## Al_Rh at the Σ3 (112)[1-10] STGB in CsCl-type RhAl, antisite areal density 1/0.87 nm⁻²
PBEsol results
remark: not checked against measurements
segregation energy at the most stable site, relative to a substitutional site in bulk RhAl (negative = favorable segregation): -1.26 eV